Calculated properties

bare Ni(111), ordered monolayer of the thiol C12H23F3S (R-SH → RS* + ½ H2, R = 12,12,12-trifluorododecyl), 3.85 molecules per nm², 1 per cell by BEEF-vdW on rev-vdW-DF2 geometries (remark: not checked against measurements; uncertain by about 0.2 μB) => ΔM_spin of the FM slab upon adsorption -0.2 μB per molecule